Computed values

We ran r2SCAN shifted to the HSE06 gap on rhombohedral PtLi₈O₆ (#148) and found that its n_⊥c (λ = 589 nm) is 1.95 and its real part of the refractive index for E ∥ c at 589 nm is 1.99.
We ran r2SCAN shifted to the HSE06 gap on monoclinic LiCm₂RuO₆ (#14) and found that its real part of the refractive index for E ∥ c at 589 nm is 2.73, its refractive index at 589 nm normal to the bc plane is 2.83 and its refractive index for 589 nm light polarised parallel to the b-axis is 2.90.
When orthorhombic PuKCs₂O₅ (#71) is calculated with r2SCAN shifted to the HSE06 gap, the n (E ∥ a, λ = 589 nm) is 2.05, the refractive index for 589 nm light polarised parallel to the b-axis is 1.99 and the real part of the refractive index for E ∥ c at 589 nm is 2.03.
We ran r2SCAN+rVV10 shifted to the HSE06 gap on orthorhombic AuLaSrTe₃ (#63) and found that its n (E ∥ a, λ = 589 nm) is 3.59, its refractive index for 589 nm light polarised parallel to the b-axis is 3.56 and its real part of the refractive index for E ∥ c at 589 nm is 3.54.
When triclinic C₁₅H₁₃F₂NO₄ (#2) is calculated with r2SCAN+rVV10 shifted to the HSE06 gap, the index of refraction at 23° to the b-axis for a wavelength of 589 nm is 1.57, the refractive index n at 31° from [100] (λ = 589 nm) is 1.85 and the refractive index at 589 nm for light polarized nearly perpendicular to the ab plane is 2.07.
We ran r2SCAN+rVV10 shifted to the HSE06 gap on SeO2 (P42/mbc) and found that its n_⊥c (λ = 589 nm) is 1.99 and its real part of the refractive index for E ∥ c at 589 nm is 2.10. When it is measured, the refractive index is 1.76 (at 589 nm, in the basal plane) and the refractive index is 1.76 (at 589 nm).
We ran r2SCAN+rVV10 shifted to the HSE06 gap on PbInSe2Br (P21/m) and found that its principal refractive index at 589 nm (axis close to the bc-plane normal) is 2.78, its refractive index at 9° from [001] at a wavelength of 589 nm is 3.01 and its refractive index for 589 nm light polarised parallel to the b-axis is 3.32.
We ran r2SCAN+U shifted to the HSE06 gap on NiAlW2O8 (P1) and found that its index of refraction at 36° to the b-axis for a wavelength of 589 nm is 2.21, its refractive index n at 36° from [100] (λ = 589 nm) is 2.39 and its refractive index at 589 nm for light polarized nearly perpendicular to the ab plane is 2.46.